Computed values

Calculations on a neutral copper vacancy defect ($\mathrm{Vac_{Cu}}$) in Cu$_2$PtC$_6$N$_8$H$_6$ (P$\bar{3}$m1) (69-atom cell, from the pure elements) with vdW-DF-C09 (remark: doubtful: it includes the strain energy of another functional's geometry) yield an E$_f$ of 2.52 eV.
With N12, we obtain for the (110) surface of W3GeSi5 (I4mm) (4.6 Å film) a WF of 4.20 eV.
Calculations on MgLaAu₄Zn₂ (R3̄m) with PET-MAD-S 1.6 (machine-learned potential) (remark: without LO-TO splitting) yield a highest Γ-point phonon frequency of 264 cm-1.
With DFT-r2SCAN, we obtain for a selenium dopant on an oxygen site ($\mathrm{Se_{O}}$) (site 1 of 2) in ramsdellite TiO$_2$ (1 in 16) a lattice parameter a of 9.528 Å, a unit cell dimension b of 2.985 Å, a cell length c of 5.172 Å, an average distance from the dopant site to its 3 nearest neighbors of 2.461 Å and a volumetric strain based on volume per atom of 8.087 %.
Calculations on the (10$\bar{1}$0) face of Y$_3$PtAl$_3$Ge$_2$ (P$\bar{6}$2m) (12.0 Å film) with r²SCAN+D3(BJ)+SOC yield a surface energy σ of 1.29 J m-2.
Calculations on Zr$_3$Pd$_2$Al (P4/mmm) with DFT-PBEsol yield a DOS near E$_F$ (about ±0.2 eV) of 0.845 states/eV per atom, a Hill shear modulus of 49.73 GPa, a polycrystalline Young's modulus (Hill) of 132.7 GPa, an elastic tensor component C$_{11}$ of 170.6 GPa, an elastic tensor component C$_{12}$ of 97.34 GPa and an elastic tensor component C$_{13}$ of 117.7 GPa.
Calculations on the (1 0 0) face of K$_2$PdS$_2$ (Immm) (10.8 Å film) with HISS yield a calculated bandgap energy of 1.02 eV.
Calculations on the (1 1 0) face of Ti$_4$CoZn$_3$ (P4/mmm) (4.3 Å film) with DFT-PBEsol yield a WF of 4.38 eV.
With HSE12, we obtain for Ti$_2$MoGe$_6$ (C222) a calculated bandgap energy of 0.00 eV.
Calculations on a lead dopant on a zinc site ($\mathrm{Pb_{Zn}}$) in zinc-blende ZnO (12.5% Pb) with DFT-PBEsol yield a calculated largest energy gap near the Fermi level of 0.701 eV and a calculated HOMO-LUMO gap of 0.701 eV. Experiment gives undoped ZnO (zinc blende, F-43m) a band gap of 3.27 eV.
Calculations on a germanium dopant on a bismuth site ($\mathrm{Ge_{Bi}}$) in Sr$_3$Bi$_2$ (P$\bar{3}$m1) (1 in 12) with DFT-HSE06 yield a calculated HOMO-LUMO gap of 0.211 eV, a net μ$_{spin}$ per cell of 1 μ_B and a largest atomic spin magnetic moment of 0.409 μ_B.
Calculations on In$_2$AlPSb$_2$ (Cm) with TASK yield a calculated largest energy gap near the Fermi level of 1.072 eV and a calculated HOMO-LUMO gap of 1.072 eV.
Calculations on GaAlAs$_2$ (P$\bar{3}$m1) with SCAN+rVV10 yield a DOS near E$_F$ (about ±0.2 eV) of 0.345 states/eV per atom and a ⟨v$_F$⟩ of 7.270 10⁵ m/s.
With DFT (LDA), we obtain for BiSbTe$_3$ (Pmn2$_1$) a calculated largest energy gap near the Fermi level of 0.466 eV and a calculated HOMO-LUMO gap of 0.466 eV.
With MS2, we obtain for Zr$_3$TiTa$_2$Ge$_4$ (Amm2) (remark: doubtful: it includes the strain energy of another functional's geometry) an alloy formation enthalpy from the P4/mbm parent compounds Ti$_2$TaGe$_2$ and Zr$_2$TaGe$_2$ of 15.31 meV/atom.
With EAM (force field), we obtain for Ti$_4$FeNi (P4/mmm) a lowest zone-center optical phonon frequency (negative if imaginary) of 124.3 cm-1.
With DFT-HSE06, we obtain for LiCaGaF6 (P312) a calculated bandgap energy of 9.05 eV.
With EAM (force field), we obtain for TiTaCo$_2$Al$_2$Ni$_2$ (Cm) (remark: doubtful: it relaxed to a cell whose proportions differ from the given one's by over 8%) a Hill shear modulus of 34.18 GPa, a polycrystalline Young's modulus (Hill) of 94.26 GPa, a max. Γ phonon freq. (computed cell) of 346.6 cm-1, a Poisson's ratio (Hill) of 0.379, an isotropic aggregate V$_P$ of 4.760 km s⁻¹ and a transverse wave speed c$_T$ in a polycrystalline solid of 2.103 km s⁻¹.
Calculations on Cs$_2$SrSn$_2$S$_4$ (C2/m) with DFT (LDA) yield an E$_{form}$ of -1.38 eV atom⁻¹.
Calculations on Al substituting for Cu in chalcopyrite CuBSe2 (I-42d) (1 in 10) with DFT-r2SCAN yield a net μ$_{spin}$ per cell of 1.926 μ_B and a largest atomic spin magnetic moment of 0.309 μ_B.
Calculations on YO$_2$ (C2/m) with DFT-HSE06 yield a calculated bandgap energy of 5.66 eV.
Calculations on MgCd$_2$ZnTe$_4$ (Pm) with B3LYP yield a calculated largest energy gap near the Fermi level of 1.988 eV and a calculated HOMO-LUMO gap of 1.988 eV.
Calculations on the (11$\bar{2}$0) face of BaLaPd$_2$P$_2$ (P$\bar{3}$m1) (10.5 Å film) with DFT-r2SCAN yield a calculated bandgap energy of 0.00 eV.
With r²SCAN+SOC, we obtain for BaSr (P$\bar{3}$m1) an average volume per atom of 61.3 A^3/atom.